DFT results

[r2SCAN] MgNiTh2N4 (Pmm2): density of states N(E) averaged over approximately EF ± 0.2 eV = 0.201 states/eV per atom
[PBEsol] Ru2CuAl (Fm-3m, no. 225): density of states N(E) averaged over approximately EF ± 0.2 eV = 1.192 states/eV per atom, Fermi-surface average of vF = 3.624 10⁵ m/s, isotropic shear modulus μ (Hill approximation) = 101.3 GPa, Hill-averaged Young's modulus = 264.9 GPa, ν (Hill average) = 0.308, polycrystalline longitudinal sound velocity = 6.211 km/s
[WC] AgCo2Al3 (P4/mmm, no. 123): density of states N(E) averaged over approximately EF ± 0.2 eV = 0.513 states/eV per atom
[LDA] AlNb2GaSb2 (P-4m2, no. 115): density of states N(E) averaged over approximately EF ± 0.2 eV = 0.490 states/eV per atom